First-principles data

a-InGaZnO4, Ga atom (neighbours O at 1.82, 1.84 and 1.87 Å; H at 1.59 Å; nearest metal In at 2.87 Å; 1.59 Å from the defect) at an O vacancy holding one H (charge -1; as H on metal; the missing O was bonded to 1 In, 2 Ga and 1 Zn; nearest metals Ga at 1.8 Å, Ga at 2.1 Å, In at 2.3 Å, Zn at 2.4 Å and In at 3.7 Å)
functional: r2SCAN
remark: such values missed their lab check; a learned potential made the glass; metals trap two of the electrons, and in HSE06 such forms are almost never as stable as charge +1
⁷¹Ga quadrupole coupling constant (C_Q): 16.5 MHz
quadrupolar asymmetry: 0.58

H_i near the a-Al2O3/a-InGaZn4O7 interface, 2.1 Å into the amorphous InGaZn4O7 from interface 2, bonded to 1 O at charge +1, bonded to 1 O at charge -1, Fermi level at the VBM of amorphous InGaZn4O7, against H2 molecules
functional: r2SCAN
remark: one site in one model; not checked against measurements
formation energy, charge state +1: -1.64 eV

Al2SiO5 (amorphous), one He atom
functional: rev-vdW-DF2 on r²SCAN+rVV10 geometries
remark: not checked against measurements; a learned potential made the glass; in some cells counted from a lower form of the glass
median lowest-site insertion energy E_ins (5 cells, free-gas reference, negative = bound): 0.04 eV

free-standing HfO2 slab (parent phase: monoclinic P21/c, orientation: (-111), cation layers: 6), 2×1 cell, bare, doped with 2 Al for Hf and 1 O vacancy per 87 Å² cell, dopants in the second cation layer
functional: r²SCAN+rVV10
remark: not checked against measurements
energy of solution with corundum consumed and monoclinic HfO2 released: 1.499 eV per Al
dopant-induced shift in the vacuum-level step ΔE_vac (dopant side minus far side): -0.25 eV

C2H2(a) → 2 CH(a) over Ir(111)
functional: harmonic transition-state theory on RPBE//rev-vdW-DF2
base-10 logarithm of the forward reaction rate constant in s⁻¹ at 200 °C: 6.4
base-10 logarithm of the forward reaction rate constant in s⁻¹ at 300 °C: 7.5
base-10 logarithm of the forward reaction rate constant in s⁻¹ at 400 °C: 8.3
log10 of the reverse rate constant in s⁻¹ at 300 °C, per site at unit coverages: 2.0
log10 of the reaction probability per gas-surface collision at 300 °C: 0.0

an O vacancy in amorphous In-Ga oxide (In:Ga = 1:5), 180-atom sample no. 4, Fermi level at the conduction band minimum, against ½O2
functional: DD-PBE0
remark: a learned potential made the glass; not checked against measurements
site-minimum formation energy, charge 0: 2.71 eV

breakdown of AlH(CH3)F already adsorbed on Al/Ir-terminated IrAl(110) into AlHF* and CH3*
functional: optB88-vdW//rev-vdW-DF2
remark: the same calculation in rev-vdW-DF2 missed its lab check; a bond is so stretched that an adsorbate may be little more than its pieces
forward activation barrier from the adsorbed reactant: 1.03 eV

amorphous indium gallium zinc oxide with an atomic ratio of In:Ga:Zn = 1:1:4, hydroxyl's O at interstitial H (charge +1)
functional: r²SCAN ΔSCF
remark: a learned potential made the glass; without the cell's charged background, about 0.2 eV higher per unit of positive charge; some sites include a lasting rearrangement of the glass
avg. ΔBE(O 1s) (15 sites, vs. mean O BE of the defect-free film): 1.45 eV
XPS binding-energy shift of O 1s from the oxygen average in the defect-free film (lowest value among 15 sites): 0.24 eV
highest of 15 site-resolved oxygen 1s binding-energy shifts, with the oxygen mean in the defect-free film taken as zero: 2.07 eV
mean O 1s binding-energy shift of the 3 sites coordinated by 1 Ga and 2 Zn, referenced to the mean for O in the defect-free film: 1.70 eV
mean O 1s binding-energy shift of the 4 sites coordinated by 1 In and 2 Zn, referenced to the mean for O in the defect-free film: 1.64 eV
O 1s XPS binding-energy shift from the element's average in the defect-free film (mean over the 3 sites 3-fold coordinated by Zn): 1.25 eV

amorphous indium gallium zinc oxide with an atomic ratio of In:Ga:Zn = 10:1:1, O atom (bonded to 3 In and 1 Ga at 1.90 to 2.27 Å), pristine structure from quench run 3
functional: HSE06 on r²SCAN geometries
remark: such values missed their lab check; a learned potential made the glass
¹⁷O quadrupolar coupling constant C_Q: -2.84 MHz

wurtzite ZnO (P63mc), interstitial Zn, charge +2, atom: Zn with 6 O at 2.03 to 2.33 Å and 6 Zn at 2.42 to 2.68 Å, part of the defect
functional: r2SCAN
ground-state q_Bader(Zn): 1.23 e
defect-induced change in the Bader charge on zinc: -0.04 e

gaseous InMe2(SiMe3)⁻, doublet, anion of: dimethyl(trimethylsilyl)indium
functional: ωB97X-D3(BJ)
distance from the indium centre to a ligand carbon atom: 2.224 Å
distance between In and Si: 2.582 Å
θ(C–In–C): 108 deg
minimum C-In-Si angle: 110 deg
maximum C-In-Si angle: 111 deg

amorphous In-Zn oxide (In:Zn = 1:3), O atom (bonded to 2 In and 2 Zn; 2.69 Å from the defect) at interstitial H (charge -1; as a hydroxyl; nearest metals In at 2.3 Å, Zn at 2.4 Å, Zn at 2.6 Å, In at 2.7 Å and Zn at 2.7 Å)
functional: LAK on r²SCAN geometries
remark: such values missed their lab check; a learned potential made the glass; it may ionize in a larger cell; metals trap two of the electrons, and in HSE06 such forms are almost never as stable as charge +1
¹⁷O quadrupolar coupling constant C_Q: 2.51 MHz

bare monoclinic-phase HfO2 (-111) substrate, Cl atom (bonded to Ti) of intact adsorbed TiCl4, surface coverage 0.76 nm⁻²
functional: PBEsol ΔSCF on r²SCAN+rVV10 geometries
remark: not checked against measurements
Cl 2p3/2 core-level shift (CLS) from the line of Cl bound to Ti in gas-phase TiCl4: -1.69 eV

the gas-phase reaction Nb(nPr)F4 → NbF4 + nPr
functional: ωB97M-V//PBE0-D3(BJ)
remark: not checked against measurements
ΔH_diss(298 K) of the bond: 215.0 kJ/mol
reaction Gibbs free energy at 298 K and 1 bar: 158 kJ/mol
reaction Gibbs free energy at 500 K and 1 bar: 118 kJ/mol
reaction Gibbs free energy at 700 K and 1 bar: 77 kJ/mol

process BiF2(g) + e⁻ → BiF(g) + F⁺(g) + 2e⁻
functional: PBE0-D3(BJ)//ωB97X-D3(BJ)
remark: not checked against measurements
thermodynamic threshold (T = 0 K): 21.14 eV

aqueous conversion of [Cd(C2H7NO)(H2O)4]²⁺ (octahedral, singlet, ligand bound by 1 alcohol OH and 1 amine N, protonated at coordinated alcohol O) to [Cd(C2H7NO)(H2O)5]²⁺ (octahedral, singlet, ligand bound by 1 amine N, protonated at alcohol O), balanced by liquid water; ligand, in any protonation state: ethanolamine
functional: ωB97M-V/SMD//B3LYP-D4 with 12 explicit outer waters and a learned potential's vibrations
remark: not checked against measurements; unsure by about 10 kJ/mol
standard Gibbs free energy change at 25 °C: 13.0 kJ/mol

*CH3Cl → *CH3 + *Cl on theta-CuAl2(001) (Al-terminated)
functional: r²SCAN+rVV10//rev-vdW-DF2
remark: not checked against measurements
reaction energy E_rxn, non-interacting separate adsorbates: -2.01 eV

O6Pb2TiZr (R3m), point defect Hf_{Ti}
functional: r2SCAN
number of unpaired electrons in the +1 charge state: 1
number of unpaired electrons in the 0 charge state: 0.0

amorphous Ga2O3, O atom (bonded to 3 Ga; 3.94 Å from the defect) at an O vacancy (charge +2; the missing O was bonded to 3 Ga; nearest metals Ga at 1.8 Å, Ga at 2.2 Å, Ga at 2.4 Å, Ga at 2.4 Å and Ga at 3.2 Å)
functional: HSE06 on r²SCAN geometries
remark: such values missed their lab check; a learned potential made the glass; includes a lasting rearrangement of the glass; the sign means little, as η is near 1
¹⁷O quadrupolar coupling constant C_Q: -5.01 MHz

Cu (Fm-3m), Al-Mn pair (Al on Cu's site and Mn on Cu's site), 108-site supercell, 2.65 Å apart, on lattice sites 2.53 Å apart, sharing 4 host neighbours
functional: r2SCAN
shortest Mn-Cu interatomic distance: 2.52 Å
offset Δr(Mn) from the lattice site: 0.06 Å

gas-phase dissociative ionization e⁻ + AuMe(CO) → Au(CO)⁺ + CH3 + 2 e⁻
functional: ωB97M-V//ωB97X-D3(BJ)
remark: not checked against measurements
thermodynamic threshold (T = 0 K): 10.82 eV

3C-SiC (F-43m) containing 1.8×10²¹ cm⁻³ of substitutional Ge_C (3.7% of the C sublattice), neutral dopants arranged periodically, fixed undoped r2SCAN cell, without spin-orbit interaction
functional: LAK on r²SCAN geometries
remark: not checked against measurements
CBM energy of the doped crystal relative to the pristine CBM, after alignment at the host cores: -0.052 eV
Bloch spectral weight of the CB edge: 97 %
Ge contribution to the conduction band minimum: 3.3 %

Mn on Zr's site in free-standing monolayer 1T-ZrS2
functional: HSE06
remark: such values missed their lab check
(-/0) defect level above the top of the valence band: 0.99 eV
(-/0) defect level below the bottom of the conduction band: 1.06 eV
charge-state transition energy E(0/-1) on the absolute vacuum scale: -6.12 eV
(2-/-) defect level above the top of the valence band: 1.61 eV
(2-/-) defect level below the bottom of the conduction band: 0.45 eV
charge-state transition energy E(-1/-2) on the absolute vacuum scale: -5.50 eV

the reaction Ru(dmbd)* + O* → Ru* + CH3C(CH2)C(CH2)(CH3)O* on Ru(10-11), dmbd: 2,3-dimethylbutadiene
functional: optB88-vdW//rev-vdW-DF2
remark: this method puts whole depositions too far uphill
reaction energy E_rxn, non-interacting separate adsorbates: 0.98 eV

amorphous Al2O3 with 7.2 OH nm⁻² after the reaction O-H* + WF6 → O-WF5* + HF, H2 adsorbed, surface cell area 1.11 nm²
functional: transition-state theory on ωB97M-V//r²SCAN+rVV10
remark: not checked against measurements; one patch of a glass that a learned potential made; the precursor's own reaction is doubtful; the slab has a lower form
log10 k_des (k_des in s⁻¹) for desorption of the intact molecule at 150 °C: 12.8
log10 k_des (k_des in s⁻¹) for desorption of the intact molecule at 250 °C: 13.0

the gas-phase dissociative electron attachment e⁻ + BH2Ph → BH2⁻ + Ph
functional: ωB97M-V//ωB97X-D3(BJ)
remark: not checked against measurements; a ground state's spin is unsure
thermodynamic threshold (T = 0 K): 4.93 eV

the reaction CH3* → CH2* + H* on Si-terminated HfSi(210) (axes b < c < a)
functional: rev-vdW-DF2
remark: this method missed its lab check
forward activation barrier from the adsorbed reactant: 0.82 eV

gas-phase reaction Al(C2H5)2(hfac) → Al(C2H5)(hfac) + C2H5, hfac: hexafluoroacetylacetonate
functional: RPBE//PBE0-D3(BJ)
remark: not checked against measurements
reaction enthalpy at 298 K: 196.8 kJ/mol

Si, point defect Fe_{i}, best-case growth conditions for incorporation, μ_Fe = -0.84 eV with the elemental standard state as zero
functional: r²SCAN with HSE06 band edges
remark: a lower state may be missing; not converged with the cell's size
formation energy at the VBM for charge state +2: 2.15 eV

alpha-quartz O2Si, (C_{Si}–F_{O}) defect complex, charge 0, C1 symmetry, local vibrational mode: the highest of 4, mainly a stretch of O-C
functional: r2SCAN
modal KE fraction (O neighbour, 1.35 Å from defect C): 0.48
fractional contribution of the defect's carbon atom to the kinetic energy of the mode: 0.31
angle between the c axis and the displacement of the defect C atom: 59 deg

gaseous Hdmpd, 10 Pa in 100 Pa of N2, Hdmpd: 2,4-dimethyl-1,3-pentadiene, dmpd: 2,4-dimethylpentadienyl
functional: unimolecular rate theory on ωB97M-V//PBE0-D3(BJ)
remark: this method missed its lab check on main-group rates; faster routes may be missing
log10 of the upper limit to the total single-step unimolecular decomposition rate in s⁻¹ at 100 °C: -31.4
log10 of the upper limit to the total single-step unimolecular decomposition rate in s⁻¹ at 200 °C: -20.7
log10 of the upper limit to the total single-step unimolecular decomposition rate in s⁻¹ at 300 °C: -13.7
log10 of the upper limit to the total single-step unimolecular decomposition rate in s⁻¹ at 400 °C: -8.7
lower-limit temperature for total one-step unimolecular decomposition at 0.01 s⁻¹: 610 °C

process CH2FI(g) + e⁻ → CH2I(g) + F⁺(g) + 2e⁻
functional: ωB97M-V//ωB97X-D3(BJ)
thermodynamic threshold (T = 0 K): 22.06 eV